Simulation summary

triclinic Al3Ga3Cu2TeS9 in P1 by HSE06 → calculated energy gap 2.73 eV
orthorhombic Sc2Ca2O5 in Pnma by HSE06 → calculated energy gap 5.34 eV
cubic Al3Lu2La3O12 in Ia-3d by HSE06 → calculated energy gap 5.04 eV
tetragonal Ga2CuAsS2 in I-4m2 by HSE06 with spin-orbit coupling → calculated energy gap 1.14 eV
triclinic TcBi22PbAs8Se24 in P1 by r2SCAN+rVV10 → calculated energy gap 0.59 eV
tetragonal Ni23Ta8 in P4/mmm, spin-restricted by r²SCAN → calculated energy gap 0.00 eV
hcp Cd in P63/mmc by r2SCAN+rVV10 → calculated energy gap 0.00 eV [experiment: band gap = 0 eV (a metal, no gap)]
orthorhombic InBiBa2Se5 in Cmc21 by HSE06 → calculated energy gap 1.78 eV [experiment: optical gap = 1.4 eV (powder, 298 K, diffuse reflectance)]
trigonal sodium tetratitanate in P-3c1 by HSE06 → calculated energy gap 4.80 eV
triclinic Mo6CuLi11O24 in P1 by HSE06 → calculated energy gap 4.24 eV
orthorhombic barium monogermanide in P212121 by r²SCAN → calculated energy gap 0.16 eV
WPd2 in Immm by r²SCAN → calculated energy gap 0.00 eV